| crystal | system | theory | remark | energy cost of removal at the easiest site found, with any ligands abstracted from the surface [eV] |
|---|---|---|---|---|
| initially bare Pt(111), after adsorbing 1.2 Cl per nm² | removal of one surface atom as Pt(g), 0.80 nm² cell | RPBE//r2SCAN+rVV10 | not checked against measurements; an upper bound; r2SCAN+rVV10's magnetism here may be an artefact | 5.29 |